Within PBEsol on HSE06 geometries, Ga at the Al position next to Cu at an interstitial site (Ga_Al–Cu_i) in corundum (Al2O3) (charge 0, spin 1/2, about C3 symmetry, nucleus: O with 3 Al at 1.84 to 2.04 Å and 1 Ga at 1.92 Å, 1.92 Å from the atom with the most spin, mean of 3 alike) (remark: this charge is never the stable one) is found to have a ¹⁷O A_iso of -43.4 MHz, an axial component of the ¹⁷O hyperfine tensor, (A∥ − A_iso)/2 of -5.60 MHz, a quadrupolar coupling constant χ of oxygen-17 of 2.62 MHz and a spin density integrated over the atom's Voronoi cell of 0.036 electrons.
Within rev-vdW-DF2, the band of the Si-H stretch of SiH2 bonded to N and O (2 modes per cell) at the reacting site after the step O-SiMe3* + SiH2(NEt2)2 → O-SiH2(NEt2)* + SiMe3(NEt2) (earlier: SiMe3(NMe2) binds at O-H and loses NMe2 as HNMe2) on (101) surface of α-cristobalite SiO2 with 4.9 Q³ silanols/nm² (slab model with a cell area of 1.6 nm²) (remark: not checked against measurements; the product may have lower forms) is found to have an IR intensity per cell with the field normal to the surface of 19 km/mol.
A Zn atom (in C2H5Zn; bonded to C, and to 2 N of the surface) of reacted ZnEt2 (split into C2H5Zn (on N) and C2H5 (on Si)) on beta-Si3N4 (10-10) (clean surface) (coverage = 0.76/nm2) was studied in PBEsol ΔSCF on r²SCAN+rVV10 geometries (remark: its lab check passed, but had no case like this; its calibration, in a metal, may not carry over; other products may be lower), where its binding energy Eb of the zinc 2p3/2 level with respect to the vacuum level of the surface without adsorbates (calibrated to one measured line) equals 1027.11 eV.
Within HSE06, a N-on-O antisite next to an O-on-N antisite (N_O–O_N) in orthorhombic N2 O1 Si2 (Cmc21, no. 36) (-1 charge state, S = 1/2, symmetry close to C1) (remark: this charge is never the stable one) is found to have a summed spin population Σρ(N) of 0.21 electrons, a summed spin population Σρ(O) of 0.13 electrons and a summed spin population Σρ(Si) of 0.65 electrons.
an N vacancy with added 2 H near the interface of Si3N4 on Si(001) (0.3 Å into the amorphous Si3N4 from interface 1) was studied in HISS (remark: one site in one model; shallow levels aren't counted), where its most stable defect charge state with the Fermi energy at the top of the silicon valence band equals 1 e and its equilibrium charge state at EF = EC in Si equals -1 e.
Within r²SCAN, a Ga atom (neighbours O at 1.80, 1.88 and 1.99 Å; H at 1.79 Å; nearest metal Zn at 2.70 Å; 1.7 Å from the defect) at an O vacancy holding one H (charge 0; as H on metal; the missing O was bonded to 3 Ga; nearest metals Ga at 1.7 Å, Ga at 2.0 Å, Ga at 2.0 Å, Zn at 3.5 Å and Ga at 3.5 Å) in amorphous Ga-Zn oxide (Ga:Zn = 2:1) (remark: not checked against measurements; a learned potential made the glass; this method's Ga and In couplings were 30 to 70% too small in two measured radicals; the isotropic part lacks core polarization; this form is never the stable one in HSE06) is found to have an isotropic hyperfine coupling a_iso of gallium-69 of 540 MHz, a principal ⁶⁹Ga hyperfine coupling constant of smallest magnitude of 511 MHz, a ⁶⁹Ga hyperfine principal value (intermediate in magnitude) of 515 MHz and a principal value of A(⁶⁹Ga) with the largest magnitude of 593 MHz.
H at an interstitial site near the interface between HfO2/SiO2 and strained Si0.5Ge0.5(001) (in-plane lattice parameter of Si) (depth 1.3 Å into a-SiO2 above interface 1, the upper Si0.5Ge0.5(001) face, Si coordination 1 at charge +1 and 1 at charge -1) was studied in r²SCAN (remark: one site in one model; its rebonding leaves an atom further out short of a bond; not converged with the cell's size; the same calculation in HSE06 missed its lab check), where its U_eff (q = 0) equals -0.30 eV.
Within RPBE on r²SCAN+rVV10 geometries, ferroelectric t-PbZr0.5Ti0.5O3(001) (P4mm) between (001)-oriented vanadium plates with no voltage across them (17 cation planes thick, ending in (Zr,Ti)O2, ordered alloy, bcc V strained to fit the film, abrupt single-domain model) (remark: not checked against measurements; the electrode is strained by up to 5.3%; carriers spilled into the film in r2SCAN+rVV10, so barriers and fields reflect a pinned band edge, not the interface) is found to have an out-of-plane E-field in the film (negative if depolarizing) of -0.7 MV/cm.
SiH2I2* → SiHI2* + H* on Si-terminated RhSi(011) (MnP type, b < a < c) with 8.2 I nm⁻² preadsorbed (periodic surface cell of 1.58 square nanometres) was studied in RPBE//rev-vdW-DF2 (remark: not checked against measurements; the layer rearranges into a higher form than its reference, and a lower one may exist), where its reaction energy relative to isolated adsorbed species, without coadsorbate interactions equals 2.53 eV.
Ca at the Ga position next to In at the Ga position (Ca_Ga–In_Ga) in beta-Ga2O3 (charge +1, spin 1, on the Ga site with 6 O at a mean 2.00 Å and the Ga site with 6 O at a mean 2.00 Å, about C1 symmetry, nucleus: O with 2 Ga at 1.91 to 2.08 Å and 1 Ca at 2.32 Å, with the most spin) was studied in r²SCAN on HSE06 geometries (remark: in a test radical the isotropic part was over 25% off the all-electron value), where its ¹⁷O A_iso equals -46.2 MHz and its axial component of the ¹⁷O hyperfine tensor, (A∥ − A_iso)/2 equals -54.5 MHz.
The band of the antisymmetric deformation of SiH3 bonded to Si (2 modes per cell) at the reacting site after the step Si2H6(g) → Si2H5* + H* (at the two atoms of one dimer (bare Si and bare Si)) on adsorbate-free Si0.5Ge0.5(001)-2×1 (slab model with a cell area of 2.5 nm²) was studied in r²SCAN+rVV10 (remark: not checked against measurements; the product may have lower forms), where its IR intensity per cell with the field normal to the surface equals 55 km/mol.
the reaction Ni(iPr-amd)2(g) + 5/2 [AlH(CH3)2]2(g) → NiAl3(s) + 2 Al(iPr-amd)(CH3)2(g) + CH3(g) + 5 CH4(g) (iPr-amd: N,N'-diisopropylacetamidinate) was studied in rev-vdW-DF2 (remark: this method missed its lab check, putting depositions too far uphill), where its ΔE_elec of reaction equals -5.93 eV, its Gibbs free energy change at 200 °C for gaseous reactants and products each at 1 bar equals -8.14 eV, its Gibbs free energy change at 300 °C for gaseous reactants and products each at 1 bar equals -8.63 eV and its Gibbs free energy change at 400 °C for gaseous reactants and products each at 1 bar equals -9.11 eV.
Within r²SCAN+rVV10, the reaction PH3(g) → PH2* + H* (dissociative adsorption; PH2 goes to the Al atom and H to the N atom) at two bonded surface atoms (bare Al and bare N) on clean AlN(11-20) (1.07 nm² cell) is found to have an outward dipole change Δμ per cell (TS − initial surface) of 0.10 e Å and an outward dipole moment change of the cell, from the pre-step surface to the adsorbed products of -0.33 e Å.
An N atom (bonded to 5 Ta at 2.06 to 2.21 Å; 2.4 Å from the defect's centre; 2.1 Å into the electrode from the electrode's outer plane) at interstitial O (3.4 Å into the electrode from the electrode's outer plane) in a stack of monoclinic HfO2(001) between TaN(001) electrodes was studied in PBEsol ΔSCF on r²SCAN geometries (remark: atoms' shifts narrowly missed their lab check; one small model of the interface; the stack has a lower, rebuilt form; includes a wider rearrangement of the stack), where its N 1s BE (vs. EF, calibrated to one measured line) equals 397.79 eV, its N 1s core-level shift (CLS) referenced to the mean binding energy within the electrode in the absence of the defect equals -0.21 eV, its initial-state part of ΔEB(N 1s) w.r.t. the mean EB of interior electrode sites with the defect absent equals -0.37 eV and its N 1s final-state shift vs. the mean peak position in the electrode interior in the absence of the defect equals 0.16 eV.
[Cr(NH2OH)(H2O)5]³⁺ + NH2OH ⇌ [Cr(NH2OH)2(H2O)4]³⁺ + H2O in water (ligand, in any protonation state: hydroxylamine) was studied in ωB97M-V/SMD//B3LYP-D4 with 12 explicit outer waters (remark: this method missed its lab check; the method's mean absolute error on like measurements is 2.5 log units), where its log K for binding at 25 °C equals 4.1 and its standard reaction Gibbs energy at 25 °C equals -23.5 kJ mol⁻¹.
Within LAK on r²SCAN geometries, an In atom (bonded to 6 O at 2.09 to 2.37 Å) in amorphous In-Ga oxide (In:Ga = 3:1) (defect-free, quenched sample 6) (remark: such values missed their lab check, which had only other elements; a learned potential made the glass) is found to have a C_Q (e²qQ/h) of ¹¹⁵In of 110 MHz.
Within PBEsol on HSE06 geometries, Ta at the Hf position next to N at an interstitial site (Ta_Hf–N_i) in monoclinic HfO2 (P21/c, no. 14) (charge -3, spin 1/2, about C1 symmetry, nucleus: Hf with 7 O at 2.03 to 2.60 Å and 1 N at 2.23 Å, 3.42 Å from the atom with the most spin) is found to have a spin density integrated over the atom's Voronoi cell of 0.024 electrons.
An O atom (bonded to C and Ru, and to Mo of the surface; one of 3 alike) of intact adsorbed Ru(acac)3 on adsorbate-free Mo (110) facet (coverage = 0.65/nm2) was studied in PBEsol ΔSCF on r²SCAN+rVV10 geometries (remark: its lab check passed, but had no case like this; partly dissociated, with a bond stretched by over 18%; at best metastable, as a reacted form is lower), where its O 1s core-level binding energy relative to EF (calibrated against one experimental peak) equals 531.78 eV.
Within ωB97X-D3(BJ), the transition state of the gas-phase oxidative addition NbCp(CO)3 + CH4 → NbH(CH3)Cp(CO)3 (singlet path) is found to have an interatomic distance R(C-H) of the cleaving bond of 1.64 Å, a MBO of the breaking C–H bond of 0.22, a d(Nb–C) of the forming bond of 2.39 Å, a Mayer's bond order for the nascent niobium-carbon bond of 0.77, a d(Nb–H) of the forming bond of 1.77 Å and a Mayer's bond order for the nascent niobium-hydrogen bond of 0.49.
Within r²SCAN with HSE06 band edges, Sc at the In position (Sc_In) in monoclinic Al7 In1 N8 (Cm, no. 8) (ordered alloy phase, chemical potential of scandium set to -4.17 eV and of indium to 0 eV, measured from their elemental values) (remark: not checked against measurements) is found to have a defect formation energy at the valence band maximum (q = 0) of 0.65 eV and a defect formation energy at mid-gap of 0.65 eV.
Within HSE06//r²SCAN+rVV10, the Cr monomer on monolayer WS2 (remark: the same calculation in r2SCAN+rVV10 missed its lab check on barriers) is found to have an activation energy for adatom hopping along the easiest direction of 0.080 eV.
the reaction SiH3N(CH3)2* → SiH2N(CH3)2* + H* on Ni/Si-terminated NiSi(111) precovered with 7.8 Ni per nm² (1.16 nm² cell) was studied in r²SCAN+rVV10//rev-vdW-DF2 (remark: the same calculation in rev-vdW-DF2 missed its lab check on clean surfaces' barriers), where its transition-state energy relative to the gas-phase reactant equals -2.80 eV.
wz-AlN:Sr,Ti with 8.33% Sr and 8.33% Ti as percentages of all cation sites (zero pressure, single Al40Sr4Ti4N48 SQS realization, uniform (no nucleation or domain walls) switching through the layered hexagonal structure) was studied in LDA (remark: not checked against measurements), where its barrier height for polarization switching equals 215.1 meV per formula unit, its energy difference between the reversed and initial states at fixed dopant positions equals 20.2 meV per formula unit and its spontaneous polarization Ps (half the switched charge along c) equals 127.6 μC cm⁻².
Within ωB97M-V//ωB97X-D3(BJ), gaseous Ti(CH2Ph)Cl3 (name: (benzyl)trichlorotitanium) is found to have a contribution of titanium 3d atomic orbitals to the molecular orbital holding the excess electron in the relaxed anion of 80 %, a contribution of chlorine 3p atomic orbitals to the molecular orbital holding the excess electron in the relaxed anion of 12 %, a proportion of the added electron's orbital lying outside the occupied shells of the free atoms at the optimized anion geometry of 7 % and a r_rms of the extra electron's orbital in the relaxed anion of 1.2 Å.